Simulation summary

compound; space group; case; method; remark; result
wurtzite GaN; P63mc; Ca on Ga's site next to In on Ga's site, charge +1, spin 1, about Cs symmetry, nucleus: Ga with 4 N at 1.93 to 1.95 Å, 4.67 Å from the atom with the most spin, mean of 2 alike; DD-PBE0 on HSE06 geometries; the sign means little, as η is near 1; CQ(⁶⁹Ga) 4.92 MHz
monoclinic gallium(III) oxide; -; defect pair of a Cl-for-O substitution and a Be-for-Ga substitution (Cl_O–Be_Ga), charge +1, spin 1/2, on the Ga site with 4 O at a mean 1.84 Å and the O site with 3 Ga at a mean 1.91 Å, about C1 symmetry, nucleus: Ga with 4 O at 1.82 to 1.88 Å, 3.27 Å from the atom with the most spin; r²SCAN on HSE06 geometries; -; "CQ(⁶⁹Ga) 23.4 MHz; Voronoi spin population of the atom -0.003 electrons"